Simulation summary

Within PBEsol with a finer k-mesh on r2SCAN+rVV10 geometries, a ferroelectric o-phase (Pca21) ZrO2 (001) layer between two grounded Ti-terminated TiN (111) contacts (8 cation planes thick, rock-salt TiN strained to fit the film, abrupt single-domain model, polarization counted from cubic fluorite, with 1/2 O added and 1/2 H added for each outermost cation at its top interface, at the top electrode) (remark: the same calculation in r2SCAN+rVV10 missed its lab check; a band edge is near the Fermi level in r2SCAN+rVV10, so carriers may spill into the film; electrons in the film probably pin an interface's barrier; includes any change in the interface's bonding) is found to have a change in the electron barrier on polarization switching (pointing away from the electrode minus toward it) of 0.09 eV.

a shorted capacitor of polar (Pca21) Hf0.5Zr0.5O2 (111) between Rh(111) electrodes (6 cation planes thick, ordered alloy, fcc Rh strained to fit the film, abrupt single-domain model, polarization counted from cubic fluorite, with 1/2 O removed for each outermost cation at its top interface, at the top electrode) was studied in RPBE on r2SCAN+rVV10 geometries (remark: the same calculation in r2SCAN+rVV10 missed its lab check; includes any change in the interface's bonding), where its change in the electron barrier on polarization switching (pointing away from the electrode minus toward it) equals -0.09 eV.

a ferroelectric o-phase (Pca21) ZrO2 (001) layer between two grounded Zr-terminated ZrB2 (0001) contacts (monodomain ferroelectric 8 cation layers thick, AlB2-phase ZrB2 strained to be commensurate with it, sharp interfaces, zero of polarization at cubic fluorite) was studied in LDA on r2SCAN+rVV10 geometries (remark: the same calculation in r2SCAN+rVV10 missed its lab check; includes any change in the interface's bonding), where its change in the electron barrier on polarization switching (pointing away from the electrode minus toward it) equals 0.42 eV.

Within TASK on r2SCAN+rVV10 geometries, a ferroelectric o-phase (Pca21) HfO2 (001) layer between two grounded N-terminated WN (0001) contacts (monodomain ferroelectric 8 cation layers thick, NiAs-phase WN strained to be commensurate with it, sharp interfaces, zero of polarization at cubic fluorite) (remark: the same calculation in r2SCAN+rVV10 missed its lab check; the electrode is strained by up to 6.7%; an electrode reconstructed; includes any change in the interface's bonding) is found to have a change in the electron barrier on polarization switching (pointing away from the electrode minus toward it) of -3.42 eV.

Within TASK on r2SCAN+rVV10 geometries, a shorted capacitor of polar (Pca21) Hf0.5Zr0.5O2 (111) between Ir(111) electrodes (6 cation planes thick, ordered alloy, fcc Ir strained to fit the film, abrupt single-domain model, polarization counted from cubic fluorite, with 1/2 O removed and 1/2 N added for each outermost cation at its top interface, at the bottom electrode) (remark: the same calculation in r2SCAN+rVV10 missed its lab check; includes any change in the interface's bonding) is found to have a change in the electron barrier on polarization switching (pointing away from the electrode minus toward it) of -0.21 eV.

a wurtzite Al0.67Sc0.33N(0001) capacitor with short-circuited Mo(110) electrodes (8 cation planes thick, ordered alloy with zigzag chains of the rarer cation, bcc Mo strained to fit the film, abrupt single-domain model, with Pt in place of the metal of the electrode's first plane at its top interface, at the top electrode) was studied in TASK on r2SCAN+rVV10 geometries (remark: the same calculation in r2SCAN+rVV10 missed its lab check; an electrode reconstructed; includes any change in the interface's bonding), where its change in the electron barrier on polarization switching (pointing away from the electrode minus toward it) equals 0.39 eV.

Within r2SCAN+rVV10, a short-circuited VN(111)/Al0.86B0.14N(0001)/VN(111) capacitor with a wurtzite film and V-terminated electrodes (monodomain ordered-alloy slab of 8 cation planes, minority cations forming zigzag chains, NaCl-structure VN strained to be commensurate with the slab) (remark: this method missed its lab check; an interface reacted; sensitive to spin; includes any change in the interface's bonding) is found to have a change in the electron barrier on polarization switching (pointing away from the electrode minus toward it) of -0.28 eV and an effective screening length of -0.009 Å.

a Pca21 ZrO2(001) capacitor with VO2-terminated SrVO3(001) electrodes under short-circuit boundary conditions (8 cation layers thick, cubic perovskite SrVO3 electrodes strained to the film, abrupt single-domain model, P relative to cubic fluorite) was studied in PBEsol on r2SCAN+rVV10 geometries (remark: the same calculation in r2SCAN+rVV10 missed its lab check; the electrode is strained by up to 6.3%; an electrode reconstructed; sensitive to spin; includes any change in the interface's bonding), where its change in the electron barrier on polarization switching (pointing away from the electrode minus toward it) equals -1.36 eV.

Within RPBE on r2SCAN+rVV10 geometries, a shorted capacitor of wurtzite Ga0.67Sc0.33N (0001) between Au(111) electrodes (8 cation planes thick, ordered alloy with zigzag chains of the rarer cation, fcc Au strained to fit the film, abrupt single-domain model) (remark: the same calculation in r2SCAN+rVV10 missed its lab check; includes any change in the interface's bonding) is found to have a change in the electron barrier on polarization switching (pointing away from the electrode minus toward it) of 0.52 eV.

a short-circuited NiAl(001)/Zn0.67Mg0.33O(0001)/NiAl(001) capacitor with a wurtzite film and Al-terminated electrodes (8-cation-plane film, minority cations ordered in zigzag chains, CsCl-prototype NiAl strained to the film's in-plane lattice, single domain) was studied in PBEsol with a finer k-mesh on r2SCAN+rVV10 geometries (remark: the same calculation in r2SCAN+rVV10 missed its lab check; an interface reacted; sensitive to the k-mesh; carriers spilled into the film in r2SCAN+rVV10, so barriers and fields reflect a pinned band edge, not the interface; includes any change in the interface's bonding), where its change in the electron barrier on polarization switching (pointing away from the electrode minus toward it) equals -0.36 eV.

Within PBEsol with a finer k-mesh on r2SCAN+rVV10 geometries, a shorted capacitor of polar (Pca21) Hf0.5Zr0.5O2 (111) between Pt(111) electrodes (8 cation planes thick, ordered alloy, fcc Pt strained to fit the film, abrupt single-domain model, polarization counted from cubic fluorite) (remark: the same calculation in r2SCAN+rVV10 missed its lab check; an electrode reconstructed; includes any change in the interface's bonding) is found to have a change in the electron barrier on polarization switching (pointing away from the electrode minus toward it) of 0.01 eV.

Within LDA on r2SCAN+rVV10 geometries, a shorted capacitor of wurtzite Al0.67Sc0.33N (0001) on Pt(111) and under Ti(0001) (8 cation planes thick, ordered alloy with zigzag chains of the rarer cation, fcc Pt and hcp Ti strained to fit the film, single domain, at the bottom electrode) (remark: the same calculation in r2SCAN+rVV10 missed its lab check; an electrode reconstructed; an interface reacted; includes any change in the interface's bonding) is found to have a change in the electron barrier on polarization switching (pointing away from the electrode minus toward it) of -0.72 eV.

an MFM capacitor at V = 0 (film: Pca21 Hf0.5Zr0.5O2 (001), both electrodes: Au (111)) (ferroelectric: ordered alloy, 8 cation layers, single domain, electrodes: FCC Au strained to the ferroelectric, interfaces: abrupt, polarization reference: cubic fluorite) was studied in LDA on r2SCAN+rVV10 geometries (remark: the same calculation in r2SCAN+rVV10 missed its lab check; an electrode reconstructed; includes any change in the interface's bonding), where its change in the electron barrier on polarization switching (pointing away from the electrode minus toward it) equals -0.08 eV.

Within RPBE on r2SCAN+rVV10 geometries, a shorted capacitor of polar (Pca21) Hf0.5Zr0.5O2 (001) between W(110) electrodes (8 cation planes thick, ordered alloy, bcc W strained to fit the film, abrupt single-domain model, polarization counted from cubic fluorite, with 1/2 N added for each outermost cation at its top interface, at the bottom electrode) (remark: the same calculation in r2SCAN+rVV10 missed its lab check; includes any change in the interface's bonding) is found to have a change in the electron barrier on polarization switching (pointing away from the electrode minus toward it) of -0.47 eV.

Within spin-polarized r2SCAN+rVV10 on geometries relaxed without spin, a shorted capacitor of tetragonal (P4mm) PbZr0.5Ti0.5O3 (001) between Co-ended CoAl(001) electrodes (17 cation planes thick, ending in (Zr,Ti)O2, ordered alloy, CsCl-type CoAl strained to fit the film, abrupt single-domain model) (remark: the same calculation in r2SCAN+rVV10 missed its lab check; sensitive to spin; a band edge is near the Fermi level in r2SCAN+rVV10, so carriers may spill into the film; includes any change in the interface's bonding) is found to have a change in the electron barrier on polarization switching (pointing away from the electrode minus toward it) of 0.86 eV.

Within RPBE on r2SCAN+rVV10 geometries, a shorted capacitor of polar (Pca21) Hf0.5Zr0.5O2 (001) on Ti-ended TiN(111) and under Mo(110) (8 cation planes thick, ordered alloy, rock-salt TiN and bcc Mo strained to fit the film, abrupt single-domain model, polarization counted from cubic fluorite, at the bottom electrode) (remark: the same calculation in r2SCAN+rVV10 missed its lab check; includes any change in the interface's bonding) is found to have a change in the electron barrier on polarization switching (pointing away from the electrode minus toward it) of 0.56 eV.